Computed values

Formula, Space group, measured, Functional, Result
tetragonal MnZnAl2, P4/mmm, -, r2SCAN meta-GGA, ρ 5.00 g/cm3; density of states at the Fermi energy 0.369 per eV per atom
Ta, Im-3m, "density 16.66 g/cm³ (bcc, 298 K), cohesive energy 186.9 kcal/mol (heat of atomization)", r2SCAN meta-GGA, ρ 16.65 g/cm3; E_coh per atom 7.96 eV atom⁻¹; density of states at the Fermi energy 1.226 per eV per atom
VAsO4, I41md, -, r2SCAN+U, ρ 5.37 g/cm3; energy above the lowest-energy combination of other phases 22 meV/atom
orthorhombic MnCo2As, Cmcm, -, r2SCAN meta-GGA, ρ 7.78 g/cm3; energy above the lowest-energy combination of other phases 44 meV/atom; E_coh per atom 4.09 eV atom⁻¹; density of states at the Fermi energy 0.59 per eV per atom
rhombohedral Rh2Se3, R-3c, -, r2SCAN+rVV10, ρ 7.83 g/cm3; energy above the lowest-energy combination of other phases 14 meV/atom; E_coh per atom 4.46 eV atom⁻¹; density of states at the Fermi energy 0.06 per eV per atom
tetragonal MnAl2Si, P4_2/mnm, -, r2SCAN meta-GGA, ρ 3.76 g/cm3; energy above the lowest-energy combination of other phases 86 meV/atom; E_coh per atom 3.93 eV atom⁻¹
TiSnWO7, P21/c, -, r2SCAN+rVV10, ρ 6.81 g/cm3; energy above the lowest-energy combination of other phases 48 meV/atom; E_coh per atom 6.16 eV atom⁻¹
MnAu6Zn, C2/m, -, r2SCAN meta-GGA, ρ 16.08 g/cm3; energy above the lowest-energy combination of other phases 12 meV/atom; E_coh per atom 3.34 eV atom⁻¹; density of states at the Fermi energy 0.27 per eV per atom
tetragonal Zr3Nb2Sn2As, P4/mmm, -, r2SCAN meta-GGA, ρ 7.56 g/cm3; energy above the lowest-energy combination of other phases 73 meV/atom; E_coh per atom 5.57 eV atom⁻¹; density of states at the Fermi energy 0.44 per eV per atom
cubic Ba2AuBi, Fm-3m, -, r2SCAN+rVV10, ρ 7.97 g/cm3; energy above the lowest-energy combination of other phases 24 meV/atom; E_coh per atom 3.73 eV atom⁻¹
cubic bismuth niobate, P2_13, BiNbO4 (phase not stated): density 7.297 g/cm³ (from XRD lattice parameters), r2SCAN meta-GGA, ρ 6.37 g/cm3; energy above the lowest-energy combination of other phases 106 meV/atom; E_coh per atom 5.54 eV atom⁻¹
rhombohedral Ag3ScO3, R-3c, -, r2SCAN meta-GGA, ρ 6.56 g/cm3; energy above the lowest-energy combination of other phases 61 meV/atom; E_coh per atom 4.45 eV atom⁻¹